ωB97M-V/SMD//B3LYP-D4 gives the aqueous-phase H2O2 oxidation of the Si(SiH3)2(OH)-SiH3 cluster model of Si at its Si-Si bond (no further explicit waters, etchant at 1 mol/L, one-step oxidation) (remark: this method missed its lab check; a closed shell was kept, though an open one is lower; probably too high, as this functional overestimates saddles with a long O-O bond) a Gibbs energy of the transition state relative to the separated reactants (2 Si-O bonds form, Si-Si breaks, O-O breaks and H transfer, 25 °C) of 150.8 kJ/mol.